DFT results

r2SCAN+rVV10 gives a TaN(10-11) [P-62m]/CdCN2(01-12) stack (remark: this method failed a lab check: work of separation) a work of separation of 1.75 J/m².
r2SCAN+rVV10 gives a V2AlC(10-10)/tetragonal GeO2(110) stack, fit 2 (remark: this method failed a lab check: work of separation) a work of separation of 1.67 J/m².
r2SCAN+rVV10 gives an YP(100)/CaS(100) stack (remark: this method failed a lab check: work of separation) a work of separation of 1.50 J/m².
r2SCAN+rVV10 gives a hexagonal CdS(10-10)/Te2O5(10-1) stack, fit 2 a work of separation of 0.619 J/m², a shortest distance across of 1.64 Å and an interface dipole of -0.208 eV.
r2SCAN+rVV10 gives a TiAl(110)/BaSnO3(110) stack, fit 2 (remark: this method failed a lab check: work of separation) a work of separation of 2.55 J/m².
r2SCAN+rVV10 predicts that Fm-3m K2O(110) on Immm RbO(011) has a work of separation of 0.534 J/m², a shortest distance across of 2.70 Å and an interface dipole of 0.670 eV.
r2SCAN+rVV10 predicts that a MoSe2(0001)/CdZnTe2(100) [zincblende (110)] stack has a work of separation of 0.220 J/m², a shortest distance across of 3.51 Å and an interface dipole of 0.0208 eV.
r2SCAN+rVV10 gives Ia-3 Mg3P2(110) on F-43m InP(110) a work of separation of 1.65 J/m², a shortest distance across of 2.48 Å and an interface dipole of -0.601 eV.
r2SCAN+rVV10 gives a TiTe2(0001)/MgO2H2(0001) stack (remark: this method failed a lab check: work of separation) a work of separation of 0.260 J/m².
r2SCAN+rVV10 predicts that an Ag(110)/MgI2(0001) stack (remark: this method failed a lab check: work of separation) has a work of separation of 0.364 J/m².
r2SCAN+rVV10 predicts that a LaCuO2(01-12)/cubic CdS(100) stack has a work of separation of 0.819 J/m², a shortest distance across of 2.25 Å and an interface dipole of -0.985 eV.
r2SCAN+rVV10 predicts that a NaBr(110)/K2PtCl4(201) stack has a work of separation of 0.231 J/m², a shortest distance across of 2.78 Å and an interface dipole of 0.0501 eV.